m-ZrO2 (010) slab in vacuum (P21/c, 6 cation layers), H2O adsorbed on both faces, 2 per 27 Å² on each
functional: r2SCAN+rVV10
remark: not checked against measurements
surface stress along the cell's 5.13 Å edge (positive if tensile): 0.10 N/m
surface stress perpendicular to the cell's 5.13 Å edge (positive if tensile): -1.24 N/m
magnitude of the shear surface stress along the cell's 5.13 Å edge: 0.46 N/m

amorphous In-Ga-Zn oxide (In:Ga:Zn = 1:2:1), In atom (neighbours O at 2.14, 2.15, 2.22 and 2.30 Å; nearest metal Zn at 2.96 Å; 2.39 Å from the defect) with the most spin in its sphere at an O vacancy (charge +1; the missing O was bonded to 3 In and 1 Ga; nearest metals In at 2.4 Å, In at 2.4 Å, In at 2.6 Å, Ga at 2.9 Å and Zn at 3.1 Å)
functional: HSE06 on r2SCAN geometries
remark: a learned potential made the glass; it may ionize in a larger cell; this form is never the stable one in HSE06
net s spin on the atom (in its PAW sphere): 0.198 electrons
net p spin on the atom (in its PAW sphere): 0.039 electrons
net d spin on the atom (in its PAW sphere): 0.003 electrons

bare W(110), one impact of a neutral 25 eV F atom, incident along the normal, aimed at a point 0.1 Å from the highest W atom, on a line that passes 0.10 Å from W at the top and 1.48 Å from W 2.1 Å below the top, slab at 0 K, at the moment of the greatest force on the projectile
functional: r2SCAN
remark: not checked against measurements; the pseudopotentials make the closest collision's repulsion too high; one trajectory, not a mean
potential energy (relative to the slab at rest and the projectile far away): 22.93 eV

α-cristobalite SiO2(101) surface with 4.9 single silanol groups per nm², C atom (in C6H16HfN2; bonded to 3 H and C; one of 2 alike) of the adsorbed product of the step O-Hf(NEtMe)3* + H → O-Hf(NEtMe)2* + HNEtMe (earlier: Hf(NEtMe)4 binds at O-H and loses NEtMe as HNEtMe), coverage 0.61 × 10¹⁴ cm⁻²
functional: r2SCAN ΔSCF on r2SCAN+rVV10 geometries
remark: its lab check passed, but had no case like this; the product may have lower forms
core-level C 1s binding energy (from the vacuum level of the adsorbate-free surface, calibrated to one measured line): 290.08 eV

gas-phase reaction SiCl2(PH3) → SiCl2 + PH3
functional: a collision-limit estimate on r2SCAN-D4//PBE0-D3(BJ)
remark: not checked against measurements; at the collision or kT/h limit
log10 of an upper bound on the high-pressure rate constant in s⁻¹ (400 °C): 13.1

4H-silicon carbide, diffusion of interstitial tantalum, path: the lowest for long-range travel within one plane, charge 0
functional: PBEsol
remark: not checked against measurements
migration barrier: 1.91 eV

gas-phase reaction CH3C(CH2)OH → CH3CCH + H2O
functional: rev-vdW-DF2//PBE0-D3(BJ)
remark: not checked against measurements
reaction enthalpy at 298 K: 131.1 kJ/mol

tetragonal (P42/nmc) HfO2 co-doped with Al on 12.5% and Ti on 6.25% of the cation sites, with compensating vacancies on 3.12% of the O sites, unstressed, disorder represented by a single Hf26Al4Ti2O62 quasirandom cell
functional: HSE06 on r2SCAN+rVV10 geometries
remark: the same calculation in r2SCAN+rVV10 missed its lab check; the polar phase is strongly distorted; the tetragonal cell is distorted, and is tetragonal only on average
energy relative to the polar Pca21 phase: -50.0 meV per formula unit

single Mn atom on Se-deficient freestanding monolayer 1H-WSe2, two neighbouring Se atoms removed from the top surface
functional: HSE06+rVV10 on r2SCAN+rVV10 geometries
remark: the same calculation in r2SCAN+rVV10 missed its lab check
binding energy (at its deepest site, against the free atom, positive if bound): 3.05 eV
energy relative to the free atom (at the transition state for passing through): 0.54 eV
energy relative to an adatom on the pristine sheet (at its deepest site): -2.78 eV
energy relative to an adatom on the pristine sheet (at the transition state for passing through): 0.81 eV

amorphous In-Ga oxide (In:Ga = 2:1), O atom (neighbours Ga at 1.91 Å (which has 4 O), Ga at 1.95 Å (6 O), In at 2.15 Å (4 O); 2.25 Å from the defect) at an O vacancy holding one H (charge +1; as H on metal; the missing O was bonded to 2 In and 1 Ga; nearest metals Ga at 1.9 Å, In at 2.0 Å, In at 2.1 Å, Ga at 3.4 Å and In at 3.6 Å)
functional: r2SCAN ΔSCF
remark: not checked against measurements; a learned potential made the glass; without the cell's charged background, about 0.2 eV higher per unit of positive charge
core-level O 1s binding-energy shift (relative to its element's mean in the defect-free film): 0.04 eV

amorphous In-Ga-Zn oxide (In:Ga:Zn = 5:1:6), Zn atom (bonded to 4 O; 2.97 Å from the defect) at an O vacancy holding one H (charge +1; as H on metal; the missing O was bonded to 1 In, 1 Ga and 2 Zn; nearest metals Ga at 1.8 Å, Zn at 2.0 Å, In at 2.1 Å, Zn at 2.7 Å and Zn at 3.0 Å)
functional: LAK on r2SCAN geometries
remark: such values missed their lab check; a learned potential made the glass
quadrupole coupling C_Q of ⁶⁷Zn: 22.5 MHz

clean Cu(111) surface, Ge atom (bonded to 3 Cu of the surface) of reacted GeI4 (split into GeI (on Cu) and 3 × I (on Cu)), coverage 1.14 × 10¹⁴ cm⁻²
functional: r2SCAN ΔSCF on r2SCAN+rVV10 geometries
remark: its lab check passed, but had no case like this; a 3p hole stands in for the 3d one; other products may be lower
core-level Ge 3d5/2 binding energy (from the Fermi level, calibrated to one measured line): 28.72 eV